DFT results

third transition state (TS3) on the pathway in which HF2⁻ attacks Ti(OH)3-OTi(OH)3 (a cluster representing TiO2) in water and cleaves its Ti–O bond, 3 further explicit waters, etchant at 1 mol/L, a path on which the metal first binds the new group; at this point: Ti-O breaks by ωB97M-V/SMD//B3LYP-D4 -> Ti-O Wiberg bond order (bond to the leaving group) 0.04, intrinsic atomic orbital charge on the central Ti 1.44 e, intrinsic atomic orbital charge on the leaving O -0.73 e